We ran r2SCAN+rVV10 on Cm₂SiI₂ (No. 164) and found that its average Bader volume of Cm is 22.1 Å3, its ⟨V_Bader⟩(Si) is 31.9 Å3 and its ⟨V_Bader⟩(I) is 45.9 Å3.
When Cs2NaSmI6 (Fm-3m) is calculated with r2SCAN+rVV10, the ⟨V_Bader⟩(Cs) is 45.1 Å3, the ⟨V_Bader⟩(Na) is 9.3 Å3, the ⟨V_Bader⟩(Sm) is 18.9 Å3 and the ⟨V_Bader⟩(I) is 55.3 Å3.
We ran r²SCAN on Sc₆Si₂Bi (No. 71) and found that its ⟨V_Bader⟩(Sc) is 16.0 Å3, its ⟨V_Bader⟩(Si) is 28.6 Å3 and its ⟨V_Bader⟩(Bi) is 41.2 Å3.
When MgRuGa₂ (No. 63) is calculated with r²SCAN, the ⟨V_Bader⟩(Mg) is 6.1 Å3, the ⟨V_Bader⟩(Ru) is 22.9 Å3 and the ⟨V_Bader⟩(Ga) is 17.8 Å3.
We ran r²SCAN on Cs₄Y₂O₄(O₂) (No. 12) and found that its ⟨V_Bader⟩(Cs) is 32.7 Å3, its ⟨V_Bader⟩(Y) is 13.7 Å3 and its ⟨V_Bader⟩(O) is 16.6 Å3.
We ran r²SCAN on HoScS₃ (No. 62) and found that its ⟨V_Bader⟩(Ho) is 15.4 Å3, its ⟨V_Bader⟩(Sc) is 9.8 Å3 and its ⟨V_Bader⟩(S) is 26.7 Å3.
We ran r2SCAN+rVV10 on Rb₄Pa₃PuSe₈ (No. 166) and found that its ⟨V_Bader⟩(Rb) is 28.0 Å3, its ⟨V_Bader⟩(Pa) is 22.9 Å3, its ⟨V_Bader⟩(Pu) is 22.5 Å3 and its ⟨V_Bader⟩(Se) is 36.5 Å3.
When PdRhF₆ (No. 14) is calculated with r²SCAN, the ⟨V_Bader⟩(Pd) is 12.8 Å3, the ⟨V_Bader⟩(Rh) is 11.3 Å3 and the ⟨V_Bader⟩(F) is 12.7 Å3.
We ran r²SCAN on LaAgSn2 (P4/nmm) and found that its ⟨V_Bader⟩(La) is 23.4 Å3, its ⟨V_Bader⟩(Ag) is 21.6 Å3 and its ⟨V_Bader⟩(Sn) is 30.7 Å3.
We ran r²SCAN on Sc₆GeTe₂Se₃ (No. 12) and found that its ⟨V_Bader⟩(Sc) is 11.9 Å3, its ⟨V_Bader⟩(Ge) is 31.4 Å3, its ⟨V_Bader⟩(Te) is 36.3 Å3 and its ⟨V_Bader⟩(Se) is 30.4 Å3.
We ran r²SCAN on Na₃Ca₃InP₄ (No. 186) and found that its ⟨V_Bader⟩(Na) is 10.8 Å3, its ⟨V_Bader⟩(Ca) is 15.1 Å3, its ⟨V_Bader⟩(In) is 19.2 Å3 and its ⟨V_Bader⟩(P) is 42.9 Å3.
We ran r²SCAN on YRu₃B₂ (No. 191) and found that its ⟨V_Bader⟩(Y) is 14.0 Å3, its ⟨V_Bader⟩(Ru) is 16.1 Å3 and its ⟨V_Bader⟩(B) is 8.0 Å3.